Computed values

crystal; system; functional; remark; result
methyl-terminated OSG (SiCOH) with Me/Si ≈ 0.67 (Si27C18O45H54 cell); one Xe atom, at one cell's bottleneck, centred 1.74 Å from the nearest atom of the undisturbed glass, closest contact Xe to H 2.88 Å; rev-vdW-DF2 on r²SCAN+rVV10 geometries; "not checked against measurements; the glass is a bond-switching model; the top is approximate, as no saddle converged"; "barrier to permeation (highest point of the easiest path through the glass, relative to the free gas) 0.24 eV; barrier to diffusion (highest point of the easiest path through the glass, relative to the lowest site) 0.52 eV"
SiH4* → SiH3* + H* on Si-terminated C54-TiSi2(111) (8.8 preadsorbed Si/nm²); 1.36 nm² cell; rev-vdW-DF2; -; "Si-H distance in the transition state (breaking bond) 1.68 Å; magnitude of the transition state's imaginary frequency (rigid slab) 391 cm-1; net Bader charge on the adsorbate in the transition state -0.16 e; zero-point correction to the forward barrier -0.07 eV"
Al(CH3)F(a) → AlF(a) + CH3(a), RhAl(110), Al/Rh termination; -; harmonic transition-state theory on r²SCAN+rVV10//rev-vdW-DF2; the same calculation in rev-vdW-DF2 missed its lab check on barriers; "log10 of the forward rate constant in s⁻¹ (200 °C) 5.5; log10 of the forward rate constant in s⁻¹ (300 °C) 6.8; log10 of the forward rate constant in s⁻¹ (400 °C) 7.7; log10 of the backward rate constant in s⁻¹ (300 °C, per site at unit coverages) 7.6"
I-substituted β-Ga2O3 (C2/m, I on O sites, I/(I+O) = 2.78 at.%, 1.6×10²¹ cm⁻³); periodic array of neutral dopants, site beside 3 Ga (1 of them tetrahedral), at the undoped r2SCAN lattice, no spin-orbit coupling; r2SCAN; "the same calculation in HSE06 missed its lab check; forms that distort the whole host were lower"; "rise of the absorption edge (undoped host with as many electrons in rigid bands) 1.370 eV; optical effective mass (undoped host with as many electrons in rigid bands) 0.485 m_e; unscreened plasma energy (undoped host with as many electrons in rigid bands) 2.12 eV"